Computed values

Calculations on BHI$_{2}$* dissociation to BHI* + I* at the (111) surface of molybdenum with optB88-vdW//rev-vdW-DF2 (remark: the same calculation in rev-vdW-DF2 missed its lab check; the saddle is mainly another motion than the bond's breaking; a reactant or product has no intact minimum; further bonds break past the saddle) yield a forward activation barrier from the adsorbed reactant of 0.02 eV and an energy of the activated complex relative to the reactant in the gas phase of -1.22 eV.

With RPBE//rev-vdW-DF2, we obtain for the reaction HI* → H* + I* on Ru(0001) precovered with 1.3 cod per nm² (1.59 nm² cell, cod: 1,5-cyclooctadiene) (remark: the saddle is mainly another motion than the bond's breaking) a forward activation barrier from the adsorbed reactant of 0.05 eV and an activation barrier for the back reaction starting from separately adsorbed products of 2.33 eV.

Calculations on CH$_{2}$CCH(CH$_{2}$)O* dissociation to CH$_{2}$CH(O)CCH* + H* at the (100) surface of iridium with optB88-vdW//rev-vdW-DF2 (remark: the same calculation in rev-vdW-DF2 missed its lab check) yield a forward activation barrier from the adsorbed reactant of 0.45 eV.

Calculations on the reaction SiICH3* → CH3* + SiI* on Si/Ti-terminated Ti5Si3(0001) with RPBE//rev-vdW-DF2 (remark: the program warned about an electronic state; the saddle has no imaginary mode on a rigid slab) yield a forward activation barrier from the adsorbed reactant of 1.24 eV.

Calculations on SiH$_{2}$I$_{2}$* → SiH$_{2}$I* + I* on the Si-terminated tetragonal MoSi$_{2}$(112) surface with 1.8 C$_{6}$H$_{6}$/nm² preadsorbed (slab cell with a surface area of 1.65 nm²) with optB88-vdW//rev-vdW-DF2 (remark: the same calculation in rev-vdW-DF2 missed its lab check on clean surfaces' barriers) yield a forward activation barrier from the adsorbed reactant of 0.37 eV and an energy of the activated complex relative to the reactant in the gas phase of -0.48 eV.

With rev-vdW-DF2, we obtain for CH$_{2}$CHCH(CH$_{2}$)O* dissociation to CH$_{2}$CCH(CH$_{2}$)O* + H* at the (100) surface of rhodium (remark: this method missed its lab check) a forward activation barrier from the adsorbed reactant of 0.79 eV.

Calculations on the reaction Ru(chd)(CO)3* → Ru(CO)3* + chd* on Al/Ru-terminated RuAl(110) (chd: 1,3-cyclohexadiene) with r2SCAN+rVV10//rev-vdW-DF2 (remark: the same calculation in rev-vdW-DF2 missed its lab check; a lower path, on which other bonds change too, may exist; the barrier may be far too high, as the path may not begin at the reactant's lowest pose; DFT didn't follow the whole path; the slab's lower magnetic state isn't used) yield a forward activation barrier from the adsorbed reactant of 1.89 eV and an energy of the activated complex relative to the reactant in the gas phase of -2.47 eV.

With r2SCAN+rVV10//rev-vdW-DF2, we obtain for CH$_{2}$CHCCH* dissociation to CH$_{2}$CHCC* and H* on C54-phase TiSi$_{2}$(131) with mixed Si/Ti termination (indexed with a < b < c) (remark: the same calculation in rev-vdW-DF2 missed its lab check) a forward activation barrier from the adsorbed reactant of 1.21 eV and an energy of the activated complex relative to the reactant in the gas phase of -2.53 eV.

Calculations on the reaction CH$_{3}$OH* → CH$_{3}$* + OH* on Al-terminated D0₂₃-ZrAl$_{3}$(110) with r2SCAN+rVV10//rev-vdW-DF2 (remark: the same calculation in rev-vdW-DF2 missed its lab check; a lower path, on which other bonds change too, may exist) yield a forward activation barrier from the adsorbed reactant of 1.36 eV and an energy of the activated complex relative to the reactant in the gas phase of 0.49 eV.

Calculations on the dissociation of adsorbed HN(CH$_{3}$)$_{2}$ into adsorbed CH$_{3}$NHCH$_{2}$ and H on the Co/Si-terminated CoSi$_{2}$(110) surface with r2SCAN+rVV10//rev-vdW-DF2 (remark: the same calculation in rev-vdW-DF2 missed its lab check) yield a forward activation barrier from the adsorbed reactant of 0.87 eV and an energy of the activated complex relative to the reactant in the gas phase of -0.50 eV.

Calculations on PtF$_{4}$* dissociation to PtF$_{3}$* + F* at the (111) surface of platinum with optB88-vdW//rev-vdW-DF2 (remark: the same calculation in rev-vdW-DF2 missed its lab check) yield a forward activation barrier from the adsorbed reactant of 0.69 eV.

Calculations on the reaction HfHCp(NH)Cl* → HfHCpCl* + NH* on Hf/N-terminated HfN(100) with r2SCAN+rVV10//rev-vdW-DF2 (remark: the same calculation in rev-vdW-DF2 missed its lab check) yield a forward activation barrier from the adsorbed reactant of 1.74 eV.